First-principles data

HSE predicts that USbS (I4/mmm) has an average DOS within approximately ±0.2 eV of the Fermi level of 0.572 states/eV per atom, a DOS spin polarization near EF of 53.08 % and a highest spin moment of any atom of 2.224 μB.